Simulation summary

crystal, symmetry, theory, VB spin splitting [meV], valence-band spin-splitting coefficient α [eV Å], conduction-band spin splitting [meV], spin-splitting coefficient αCB [eV Å]
C10H16N2S4, P-1, r2SCAN + SOC, 0.00, 0.00, 0.00, 0.00